Si(110), with one H on each top Si atom, ordered monolayer of the alkene C12H7F17 (Si-H* + R-CH=CH2 → Si-CH2CH2R*, R = 1H,1H,2H,2H-perfluorodecyl), 3.19 molecules per nm², 2 per cell / rev-vdW-DF2 (remark: this kind of calculation missed its lab check) / film thickness from the topmost atom of the uncoated substrate to the topmost atom of the monolayer, ignoring hydrogen 13.9 Å
cyclo[C(CH₃)(NCH₃)N(CH₃)Si]* → SiN(C(CH₃)(NCH₃))(CH₃)* on Ni(111) / rev-vdW-DF2 (remark: this method missed its lab check; a bond is so stretched that an adsorbate may be little more than its pieces; the saddle has no imaginary mode on a rigid slab) / reaction barrier measured from the adsorbed reactant 0.00 eV
V_O plus 2 N replacing 2 neighboring O, near the a-Al₂O₃/a-InGa₃Zn₂O₈ heterointerface, within non-crystalline InGa₃Zn₂O₈, 0.3 Å from interface no. 1 / HISS (remark: one site in one model; involves a charge at which two N have bonded as N2 or its anion; includes a wider rearrangement of the stack; the same calculation in HSE06 missed its lab check) / (+5/+3) charge transition level above the VBM of amorphous InGa₃Zn₂O₈ 2.53 eV
ordered In₀.₂₅Al₀.₇₅As [P4̄3m], Ba_Al defect, ordered alloy / DD-RSH-CAM (remark: a charge may not be stable; this method missed its lab check) / (+1/+2) double donor level above the valence band 0.03 eV / (+1/+2) double donor level below the conduction band 2.23 eV
amorphous ternary oxide containing indium and zinc in a mole ratio of 1 to 5, Zn atom (bonded to 4 O; 3.90 Å from the defect) at interstitial H (charge -1; as H on metal; nearest metals Zn at 1.7 Å, Zn at 1.7 Å, Zn at 2.6 Å, In at 2.6 Å and In at 3.3 Å) / HSE06 on r2SCAN geometries (remark: such values missed their lab check; a learned potential made the glass; usually not the lowest form at this charge) / zinc-67 quadrupolar coupling C_Q 21.0 MHz
rearranged form of bare monoclinic HfO2(001), then modified (O replaced by 2 Br: 2.8 per nm²), recoil ejection of HfBr2 from the surface, kick along the outward normal to the group HfBr2 as a whole with ligands that it shared with its neighbours, which has 3 Hf-O and 2 Br-Hf bonds to the surface and whose Hf lies 2.47 Å below the highest atom, 1.06 nm² cell at 0 K / RPBE on r2SCAN geometries (remark: not checked against measurements) / frozen-geometry removal energy E_rem of neutral HfBr₂ 12.54 eV
RhCl₃* scission to RhCl₂* + Cl* on Si-terminated RhSi (011) (MnP structure type, axis convention b < a < c) precovered by 8.2 I nm⁻², slab cell with a surface area of 1.58 nm² / harmonic transition-state theory on rev-vdW-DF2 (remark: this method missed its lab check on clean surfaces' barriers; the saddle has no imaginary mode on a rigid slab; may be too fast, as any rise to the separated fragments isn't counted) / log10 of the reactive sticking coefficient at 300 °C, neglecting site blocking by the layer 0.0
a rearranged form of α-cristobalite SiO2(101) with NH2, after adsorbing 1.2 HF per nm², 1.63 nm² cell / HSE06//r2SCAN+rVV10 (remark: the surface is metastable, as it has a lower form) / E_HOMO of the slab's top half (vs. vacuum level) -6.68 eV / lowest unoccupied eigenvalue of the upper half of the slab, aligned to the vacuum level -0.68 eV
the reactant complex of the gas-phase insertion SiCl(CH3)3 + SiHCl → CH3SiHClSiCl(CH3)CH3, singlet / ωB97X-D3(BJ) / Si-C bond length (bond that breaks during the reaction) 1.85 Å / silicon-carbon bond order from Mayer analysis for the bond that the reaction breaks 1.18 / silicon–silicon distance for the bond formed by the reaction 3.89 Å / Si–Si Mayer bond order (bond formed in the reaction) 0.00 / r_Si–C (bond formed during the reaction) 3.91 Å / silicon-carbon bond order from Mayer analysis for the bond that the reaction forms 0.00
amorphous ternary oxide containing indium and zinc in a mole ratio of 5 to 1, O atom (neighbours In at 2.14 Å (which has 6 O), In at 2.14 Å (5 O), Zn at 2.15 Å (5 O), In at 2.25 Å (6 O)), quenched structure 6, no defects, broadening of 1 eV, energy axis shifted so the ZnO peak matches experiment / r2SCAN with a full core hole (remark: not checked against measurements; a learned potential made the glass) / peak absorption cross section at the oxygen K edge (1st peak out of 3) 0.97 Mb / σ_abs at O K-edge peak 2 of 3 0.79 Mb / O K-edge absorption cross section at the 3rd of 3 peaks 0.34 Mb
SiH3(NMe2) adsorbed on fluorinated monoclinic ZrO2(001), with 7.5 bridging F per nm², molecular adsorption, coverage 0.93 nm⁻² / rev-vdW-DF2//r2SCAN+rVV10 (remark: not checked against measurements) / E_ads (negative for stable adsorption) -1.05 eV
W–O bond-breaking reaction of the WO₃ model cluster WO₂(OH)-OWO₂OH with HO₂⁻ (O–O bond retained) in water, 3 additional explicit waters, etchant concentration 1 mol/L, via initial coordination of the entering group to the metal / ωB97M-V/SMD//B3LYP-D4 (remark: this method missed its lab check; includes the metal's uptake of water; the metal may hold too few waters; forms with a further bridge, which can be much lower, were left out) / electronic complexation energy (reactant complex minus separated reactants) -202.4 kJ/mol / relative electronic energy of TS1 (W–O bond forming, separated reactants = 0) -176.5 kJ/mol / electronic energy of the uncleaved intermediate with a new non-water group attached to the metal, relative to the sum of the isolated reactant energies -189.4 kJ/mol / electronic energy of the second saddle point (W-O breaking) relative to the separated-reactant asymptote -146.0 kJ/mol / product complex (PC) electronic energy relative to infinitely separated reactants -160.7 kJ/mol
Ga vacancy near the HfO₂/GaN(0001) interface, 4.2 Å into the GaN from interface 2, the N face, (000-1), of GaN against HfO2, at a site bonded to 4 N, Fermi level at the VBM of GaN, against α-Ga / HISS (remark: one site in one model; the defect moves or rebonds away from this site; includes a wider rearrangement of the stack; a hybrid's energy for a metal is a doubtful reference; not checked against measurements) / formation energy for a defect charge of +3 3.07 eV
Ta at the coincidence interface of Ir(111) with O-terminated α-quartz SiO2(0001), one solute atom per 0.83 nm², matched at 13:4 surface cells, rotated by 13.9°, SiO2 strained by -0.4% and -0.4% / r²SCAN (remark: not checked against measurements; an idealized interface, with no sites tried inside the SiO2; the partner has distorted; may depend strongly on the coverage) / ΔE_seg for the most stable segregation site, bulk Ir substitutional reference (negative = attractive) -2.46 eV
near-interfacial Si DB (back bonds to 2 O and 1 Si) in the SiO₂/Si₀.₇₅Ge₀.₂₅(110) structure with Si₀.₇₅Ge₀.₂₅ constrained in-plane to the Si lattice, 1.4 Å into the amorphous SiO2 from interface 1, total charge 0, reaction: Si• + H2S → Si-SH + H / HSE (remark: one path at one site in one model; the bonds that change differ from those named; the released atom ends up bonded, not free; an end point may not be fully relaxed; more than one step, with one saddle converged; not checked against measurements) / relative energy of the transition state (zero: separated neutral dangling bond and H₂S gas molecule) 1.06 eV
α-In₂Se₃-type monolayer Ga₂SeTe₂ (Te-Ga-Se-Ga-Te, bottom to top), in a form with sixfold metals and the middle anion centred (AbCaB), on its own relaxed lattice / GGA-PBEsol (remark: not checked against measurements; the gap closes away from the polar form, so it's sensitive to the k-mesh) / energy relative to the polar phase 344.47 meV per 5-atom cell